MnCo3Pd (space group Imm2), biaxially strained by -3.6% in the (010) plane, cell otherwise fixed by PBEsol (remark: doubtful) → net moment 0.48 μB/atom
ordered Fe3Al2.5Ga1.5 (space group Pm) by PBEsol → net moment 0.55 μB/atom